Mg₂Cd₃Se₂Te₃ (Imm2, orthorhombic), at 2 GPa by SevenNet-l3i5 (machine-learned potential) -> mean atomic volume 31.2 Å^3/atom
YZnGa2 (P4/mmm) by GGA-PBEsol -> mean atomic volume 18.3 Å^3/atom